Simulation summary

Within DFT (PBEsol), CuAu-ordered AlGaN2 (space group P-4m2) (biaxially strained by -1% in the (001) plane) (remark: doubtful) is found to have a strain along the (001) plane normal of 1.103 %.

Within DFT (PBEsol), rutile-type iridium dioxide (biaxially strained by +2.4% in the (001) plane) is found to have a strain along the (001) plane normal of -1.589 %.

TiSi2C3 (space group I-4m2) (biaxially strained by -0.5% in the (001) plane) was studied in DFT (PBEsol), where its strain along the (001) plane normal equals 0.423 %.

Ti2Cd (space group I4/mmm) (+1.6% biaxial strain in the (001) plane) was studied in DFT (PBEsol), where its strain along the (001) plane normal equals -1.800 %.

CsBr2F (space group P4/mmm) (biaxially strained by +1% in the (001) plane) was studied in r2SCAN meta-GGA, where its strain along the (001) plane normal equals -0.147 %.

CuAu-ordered GaInP2 (space group P-4m2) (biaxially strained by +1.5% in the (001) plane) was studied in DFT (PBEsol), where its strain along the (001) plane normal equals -1.517 %.

Within DFT (PBEsol), NbSiAs (space group P4/nmm) (biaxially strained by -3.6% in the (001) plane) is found to have a strain along the (001) plane normal of 2.017 %.

Within DFT (PBEsol), Mg2ZnO3 (magnesium zinc oxide) (space group I4/mmm) (biaxially strained by +1.5% in the (001) plane) is found to have a strain along the (001) plane normal of -1.145 %.

β-Cu2BaS2 (biaxially strained by +1.5% in the (001) plane) was studied in DFT (PBEsol) (remark: doubtful), where its strain along the (001) plane normal equals -1.074 %.

Ge2SiC (space group P-4m2) (biaxially strained by +1.5% in the (001) plane) was studied in r2SCAN meta-GGA, where its strain along the (001) plane normal equals -0.922 %.

Within DFT (PBEsol), Al2AsSb (space group P-4m2) (biaxially strained by +1.5% in the (001) plane) is found to have a strain along the (001) plane normal of -1.527 %.

tetragonal diplatinum silicide (biaxially strained by +1.5% in the (001) plane) was studied in DFT (PBEsol), where its strain along the (001) plane normal equals -1.784 %.

rorisite (CaFCl) (biaxially strained by +1.5% in the (001) plane) was studied in DFT (PBEsol), where its strain along the (001) plane normal equals -1.830 %.

MgCdS2 (magnesium cadmium sulfide) (space group P-4m2) (biaxially strained by +1% in the (001) plane) was studied in DFT (PBEsol), where its strain along the (001) plane normal equals -1.540 %.

Ca3BN3 (space group P4/mmm) (biaxially strained by -3.6% in the (001) plane) was studied in DFT (PBEsol), where its strain along the (001) plane normal equals 2.656 %.